DFT results

BiSbOS2 (P4/nmm), P-on-S substitution (1-fold site), 5% P doping; HSE06+D3(BJ) (remark: doubtful); calculated largest eigenvalue gap in the neighborhood of the Fermi level 0.506 eV
Co2Pt2Ni3 (R-3m); DFT (PBEsol); ΔEf 0.04 eV atom⁻¹
InAl3N3P (Pm), neutral P monovacancy, pure-element reservoirs, 32-atom supercell; r2SCAN meta-GGA; defect formation enthalpy ΔHf 3.01 eV
Pb7Se2Te5 (P-1), Sn-on-Pb substitution (site 1 of 4), 1 in every 14 substituted; r2SCAN meta-GGA; ΔE_sub 0.54 eV
Fe2Co2Al (R-3m), (0001) surface, 4.1 Å film; DFT (PBEsol); net spin moment 1.56 μB per atom
Y3Se2 (R-3c), (10-11) slab, 14.2 Å slab; HSEsol; density of states N(E) averaged over approximately EF ± 0.2 eV 0.551 states/eV per atom
InGa5AlAs7 (R3m), neutral Ga monovacancy (site 2 of 5), pure-element reservoirs, 42-atom supercell; r2SCAN meta-GGA (remark: doubtful); defect formation enthalpy ΔHf 3.78 eV
Ca2PtAu (P21/m), (010) surface, 8.8 Å film; HSE06 hybrid DFT; vacuum work function 2.97 eV
ordered Sc2Ni3Sn0.5Ge1.5 (Pm); r2SCAN meta-GGA; avg. distance from Sn to its 7 NNs 2.777 Å; avg. distance from Ge to its 7 NNs 2.593 Å
NbSiSb (P4/nmm), Ga-on-Sb substitution, 1 in every 8 substituted; r2SCAN+rVV10; density of states N(E) averaged over approximately EF ± 0.4 eV 0.240 states/eV per atom
Mn2Co3CuNi2 (Fmmm); DFT (PBEsol); ΔEf 0.06 eV atom⁻¹
Sr5PtAg2 (P-1), Co-on-Pt substitution, 1 in every 4 substituted; DFT-LDA; density of states N(E) averaged over approximately EF ± 0.4 eV 0.696 states/eV per atom
CaIn2As2O7 (R32); MS1; calculated largest eigenvalue gap in the neighborhood of the Fermi level 3.172 eV; calculated E_gap (HOMO-LUMO) 3.172 eV
SrLaSi4 (I-4m2), (100) surface, 4.4 Å film; r2SCAN+SOC; density of states N(E) averaged over approximately EF ± 0.2 eV 0.605 states/eV per atom
PbFCl-type CeOCl (P4/nmm), neutral O vacancy, 24-atom cell, from the pure elements; DFT (PBEsol); defect formation enthalpy ΔHf 6.35 eV
LaScNiS3 (P21/m), Se-on-S substitution (4-fold site), 1 in every 12 substituted; PET-OMat-S (machine-learned potential); ΔE_sub 0.41 eV
Zr3Ta2AlC2 (P3m1); vdW-DF-cx; density of states N(E) averaged over approximately EF ± 0.4 eV 0.646 states/eV per atom
Mn2HfWO8 (Cmmm), (010) slab, 3.5 Å slab; r2SCAN meta-GGA (remark: not the ground state); maximum atom-resolved spin moment 3.432 Bohr magnetons
PdCu4Zn5 (P4/mmm), (110) slab, 8.3 Å slab; HSE06 hybrid DFT (remark: doubtful: it includes the strain energy of another functional's geometry); specific surface energy 1.21 J/m^2
In2Al2N3P (Pm); r2SCAN meta-GGA; unit-cell parameter a 5.809 Å; b lattice parameter 3.446 Å; unit-cell parameter c 6.007 Å
Ca5LaN4 (C2/m), (100) slab, 7.6 Å slab; v2-sregTM; vacuum work function 3.24 eV
Mg3ZnSe4 (I-42m); DFT (PBEsol); C44 24.86 GPa; frequency of the highest optical mode at Γ in the computed cell 304.2 cm^-1; ν_VRH 0.350; speed of sound (longitudinal, polycrystalline) 4.468 km s⁻¹; shear sound speed (polycrystalline) 2.147 km s⁻¹; Debye temperature from elastic constants 245.2 K
AgCoF4 (P2/m), Ni-on-Co substitution, 1 in every 4 substituted; HISS; calculated E_gap (HOMO-LUMO) 0.865 eV; total magnetization of the cell 3 Bohr magnetons; maximum atom-resolved spin moment 3.304 Bohr magnetons
La4PtAu3Ge8 (Cm); r2SCAN meta-GGA; mixing enthalpy with respect to Cmcm LaPtGe2 and Cmcm LaAuGe2 -3.181 meV atom⁻¹